Calculated properties

baddeleyite (ZrO2), Vac_Zr center, charge -3, spin 1/2, about C1 symmetry, nucleus: Zr with 7 O at 1.96 to 2.32 Å, 4.68 Å from the atom with the most spin; DD-PBE0 on HSE06 geometries (remark: this charge is never the stable one); quadrupole coupling eQVzz/h of ⁹¹Zr: -40.1 MHz; net spin on the atom (in its Voronoi cell): 0.001 electrons